r²SCAN run on CrNbO4 [P-421m] finished: formation enthalpy = -2.7 eV atom⁻¹
HSE run on Ba3SnMo4O16 [No. 5] finished: calculated band gap including spin-orbit coupling = 4.07 eV
r²SCAN+rVV10 run on Ag16Cd7Mn2Sn7Te24S6I2 [No. 8] finished: theoretical density = 5.79 g/cm^3, decomposition energy (negative if stable) = 67 meV per atom, cohesive energy (E_coh) = 2.97 eV atom⁻¹
HSE run on TlAlO2 [No. 155] finished: calculated min. direct gap = 3.77 eV
HSE06+D3 run on Tl2WOS3 [No. 62] finished: calculated min. direct gap = 3.13 eV, calculated band gap including spin-orbit coupling = 3.04 eV, theoretical density = 5.74 g/cm^3, decomposition energy (negative if stable) = 65 meV per atom
HSE run on fresnoite-type Ba2TiGe2O8 [No. 100] finished: calculated min. direct gap = 5.64 eV
r²SCAN run on HfAlSi [No. 63], (151) slab finished: electron work function = 3.9 eV
GGA-PBEsol run on La7PmBi7IO32 [No. 1] (remark: 4f levels left out) finished: calculated bandgap energy = 0.5 eV
r²SCAN+rVV10 run on Cs4Zr5O12 [P63/mmc] finished: shear modulus = 40 GPa, Young modulus = 102 GPa
B3LYP run on Rh15B16IO48 [No. 2] finished: V/N = 9 Å^3/atom
HSE run on Bi23CmSe30S6 [Cm] finished: calculated bandgap energy = 0.7 eV
r²SCAN run on Ta3Co2Au2 [No. 139], (001) slab finished: electron work function = 4.3 eV